DFT results

Task: estimate the r2SCAN meta-GGA result for Ni₄Sb₃Te₂ (P6̄m2, no. 187).
Answer: volume 19.7 Å³/atom